crystal & system & theory & remark & energy of reaction with all species adsorbed separately [eV] \\
\hline
dissociation of adsorbed HCOOH into adsorbed HCOO and H on CO-precovered Ir(111) (7.8 CO per nm²) & in-plane cell area 1.03 nm² & RPBE//rev-vdW-DF2 & not checked against measurements & -0.30 \\